First-principles data

When a (001)-oriented LaNi$_{2}$Si$_{2}$ surface in #139 (terminated by half a plane of La over Si) is calculated with r2SCAN meta-GGA, the average surface stress (f$_{xx}$ + f$_{yy}$)/2 (positive in tension) is 1.5 N/m.

We ran r2SCAN meta-GGA on a (100)-oriented ScAu surface in #221 (terminated by half a plane of Au over Sc) and found that its average surface stress (f$_{xx}$ + f$_{yy}$)/2 (positive in tension) is 1.0 N/m.

When a (10$\bar{1}$0)-oriented Sc$_{6}$FeSb$_{2}$ surface in #189 (terminated by Sc over Sb) is calculated with r2SCAN meta-GGA, the average surface stress (f$_{xx}$ + f$_{yy}$)/2 (positive in tension) is -0.1 N/m.

When a (011)-oriented CaSn$_{2}$O$_{4}$ surface in #74 (terminated by half a plane of Ca over Sn) is calculated with r2SCAN meta-GGA, the average surface stress (f$_{xx}$ + f$_{yy}$)/2 (positive in tension) is 1.3 N/m.

When a (100)-oriented Y$_{2}$Mo$_{2}$C$_{3}$ surface in #12 (terminated by half a plane of C over Y) is calculated with r2SCAN meta-GGA, the average surface stress (f$_{xx}$ + f$_{yy}$)/2 (positive in tension) is 0.0 N/m.

We ran r2SCAN meta-GGA on a (101)-oriented NdMgSn surface in #139 (terminated by half a plane of Mg over Nd) and found that its average surface stress (f$_{xx}$ + f$_{yy}$)/2 (positive in tension) is 0.5 N/m.

When a (001)-oriented ThP$_{2}$ surface in #62 (terminated by ThP over P) is calculated with r2SCAN meta-GGA, the average surface stress (f$_{xx}$ + f$_{yy}$)/2 (positive in tension) is -2.9 N/m.

When a (001)-oriented ordered In$_{0.5}$Ga$_{0.5}$Bi surface in #122 (terminated by half a plane of Bi over InGa) is calculated with r²SCAN+rVV10, the average surface stress (f$_{xx}$ + f$_{yy}$)/2 (positive in tension) is 0.5 N/m.